Calculated properties

monoclinic Cd₆S₂Se₃Te (space group No. 6), under uniaxial strain of -1.6% in the [001] direction by DFT-r2SCAN => length of lattice vector a 7.528 Å, unit-cell edge length b 4.356 Å, c-axis lattice parameter 10.43 Å, density 5.357 g cm⁻³, mean nearest-neighbor separation 2.605 Å, shortest Te nearest-neighbour distance 2.778 Å